Calculations on orthorhombic ZnBaOSe in #63 (light: lamp, lifetime: 1, gap: HSE06, bands: semilocal) with a photovoltaic cell's simulation (drift-diffusion, with HSE06's gap and AMSET on r2SCAN's bands) yield a cell efficiency under the lamp of 0.119 %, an open-circuit voltage under the lamp of 1.68 V, a short-circuit current per watt under the lamp of 1 mA/W and a fill factor under the lamp of 73 %.